{"compound": "α-cristobalite SiO2(101) with 4.9 single silanols per nm²", "system": "band of the Si-O stretch of OH bonded to Si (mixed with the bend of OH bonded to Si; motion of the slab's own bonds; 5 modes per cell) at the reacting site before the step O-H* + Ru(EtCp)(dmpd) → O-Ru(dmpd)* + EtCpH (dmpd = 2,4-dimethylpentadienyl), 1.6 nm² cell", "method": "r2SCAN+rVV10", "mean length of the stretching bonds [Å]": 1.630, "Cartesian force constant between the bond's two atoms (along the bond) [eV/Å²]": 26.4, "share of the named motion in the band [%]": 51}